Calculated properties

1. intermetallic Pd2Pb [No. 194], (0001) plane strained biaxially by +2%: DFT (r2SCAN) volume 18.5 Å³/atom
2. Sn2PtS6 [C2/m], -0.5% biaxial strain in the (001) plane: PET-OMat-S+D3(BJ) (machine-learned potential) volume 20.6 Å³/atom
3. intermetallic Mn2CoPb [No. 216]: DFT (PBEsol) largest spin moment on one atom 3.047 μB
4. CaPb2SnTe3S [No. 6]: hybrid DFT (HSE06) (remark: doubtful: it includes the strain energy of another functional's geometry) formation energy -0.76 eV/atom